Computed values

orthorhombic In2WO7 in Pna21, spin polarization neglected; r²SCAN+rVV10; volumetric mass density: 7.17 g cm⁻³; cohesive energy of the solid: 5.08 eV/atom
orthorhombic HfNiBeS4 in Pnma; r²SCAN+rVV10; volumetric mass density: 5.04 g cm⁻³; signed distance to the hull of all other phases (positive above): 93 meV/atom; cohesive energy of the solid: 5.15 eV/atom
orthorhombic Ti2Zn2O5 in Cmc21; r²SCAN+U; volumetric mass density: 5.03 g cm⁻³; signed distance to the hull of all other phases (positive above): 48 meV/atom; N(EF): 0.02 per eV per atom
orthorhombic Ta10Si3 in Fmmm, spin polarization neglected; r²SCAN+rVV10; enthalpy of formation: -0.36 eV/atom